monoclinic CaGe₃O₉Sn (space group C2, No. 5) by r²SCAN -> energy of mixing from CaGe4O9 and CaSn4O9 in the C2 structure -39.13 meV/atom